potassium nickel iron fluoride (KNiFeF6) [Pmmm], element: Fe | r2SCAN+U+V (U and V by linear response) | energy gap at the r²SCAN+U+V level 4.55 eV
rubidium copper fluoride (RbCu2F5) [C2/c], element: Cu | r2SCAN+U+V (U and V by linear response) | energy gap at the r²SCAN+U+V level 5.10 eV
Li2MnN2 [I-4], element: Mn | r2SCAN+U+V (U and V by linear response) | energy gap at the r²SCAN+U+V level 0.64 eV